DFT-PBE run on HfO8SiZr2 in No. 115 finished: direction-averaged hole mass m_h (harmonic mean) = 1.508 m0
DFT (r2SCAN) run on VOBr, sheet, -0.75% biaxial strain in its plane finished: mean NN distance = 2.148 Å, separation of the outermost nuclei along the surface normal = 5.546 Å, shortest V nearest-neighbour distance = 1.962 Å, maximum distance from V to its first-shell neighbors = 2.103 Å
hybrid DFT (HSE06) run on Al2N3Y in No. 11, lattice fixed to that of YSc2N3 finished: theoretical lowest direct bandgap = 3.232 eV
DFT-PBEsol run on ordered Sn0.5Ge0.5Te in No. 227 finished: energy relative to the R-3m ordering = 0.080 meV per atom
rev-vdW-DF2 run on lead selenite in No. 11, uniaxially strained by +0.5% along [100] finished: electron effective mass m* = 0.49 m0
DFT-PBEsol run on AlGa2P3 in No. 119, under biaxial strain of +3% in the (001) plane, other dimensions fixed finished: direction-averaged hole mass m_h (harmonic mean) = 0.241 m0, energy relative to the unstrained structure = 20.16 meV per atom, mean biaxial stress (tension positive) = 5.123 GPa
DFT (LDA) run on Co4Si4TiV3 in No. 6, uniaxially strained by -0.8% along [100] finished: theoretical energy band gap = 0.00 eV
DFT-PBEsol run on ordered Sn0.2Si0.8 in No. 160, -2.4% (0001) biaxial strain finished: energy relative to the unstrained structure = 13.67 meV per atom, mean biaxial stress (tension positive) = -4.121 GPa
MS2 run on beta-WB in Cmcm, at 20 GPa finished: density of states within about 0.2 eV of the Fermi energy = 0.370 states/eV per atom, mean Fermi velocity ⟨v_F⟩ = 7.129 10⁵ m/s
WC run on ordered Sn0.75Si0.25C in No. 215 finished: direction-averaged hole mass m_h (harmonic mean) = 0.504 m0
DFT-PBEsol run on AuFePd6 in No. 123, +0.5% (110) biaxial strain finished: magnetic moment = 0.59 Bohr magnetons per atom
PET-MAD-S 1.6 (machine-learned potential) run on BGaP2 in No. 115 finished: average volume per atom = 15.6 Å³ per atom